DFT results

Calculations on Hf2FeN (R-3m) with DFT-PBEsol yield a net magnetic moment of 0.2 μB/atom.

With DFT-r2SCAN, we obtain for Ti₂TaNbCo₂Al₁₀ (I4/mmm) an elastic constant C33 of 246.6 GPa, an elastic constant C44 of 107.1 GPa, a Poisson's ratio (Hill average) of 0.236, a longitudinal speed of sound in a polycrystal of 7.002 km/s, a transverse speed of sound in a polycrystal of 4.115 km/s and an elastic Debye temperature of 551.5 K.

Calculations on Tl₂PdS₂ (Cmc2₁) (lattice parameters set to K₂PdS₂ values) with DFT-r2SCAN yield a mean distance to the nearest neighbour of 2.672 Å and a mean distance from the Tl site to its first shell of neighbours of 3.547 Å.

Calculations on PdPt₅ (C2/m) with PBEsol+DMFT yield a largest lasting moment of a d shell in the paramagnet of 0.081 μB, a largest instantaneous moment of a d shell of 0.749 μB and a mass enhancement of the quasiparticles of 1.021.